Calculated properties

compound & case & method & remark & Si 2p3/2 XPS peak position on a binding-energy scale zeroed at the adsorbate-free surface's vacuum level and calibrated with one measured line [eV] & Si 2p3/2 BE shift from the substrate signal [eV] & Si 2p3/2 XPS shift due to initial-state effects, measured from the substrate's own peak [eV] & final-state contribution to the Si 2p3/2 core-level shift relative to the substrate peak [eV] \\
\hline
bare Si(100), with buckled dimers (p(2×2)) & surface Si atom (bonded to 4 Si, and to Zr of the adsorbate; 1.5 Å below the adsorbate-free surface's top heavy atom) beside reacted ZrCl4 (split into Cl2Zr (on Si) and 2 × Cl (on Si)), coverage 0.85 per nm² & r2SCAN ΔSCF on r2SCAN+rVV10 geometries & its lab check passed, but had no case like this; other products may be lower & 104.27 & 0.02 & 0.04 & -0.02 \\